Relaxed structures from a DFT study of the gas-phase oxygen transfer IrH(PF3)3 + N2O → IrH(O)(PF3)3 + N2

They can include metastable forms and fragments. Learned potentials proposed many of the starting structures.

A free molecule (9 F, 1 H, 1 Ir, 1 O and 3 P atoms, triplet), relaxed in ωB97X-D3(BJ):
15
pbc="F F F"
Ir 0.375 -0.205 -0.104
F -0.098 -3.256 1.036
P -0.745 -1.85 0.896
F -1.204 -1.638 2.368
F -2.123 -2.267 0.303
F 0.455 0.059 -3.384
P -0.364 0.415 -2.111
F -0.587 1.932 -2.375
F -1.765 -0.087 -2.567
F 0.793 2.9 0.81
P 1.116 1.431 1.214
F 2.638 1.575 1.492
F 0.588 1.495 2.677
H -1.04 0.561 0.292
O 1.961 -1.064 -0.547
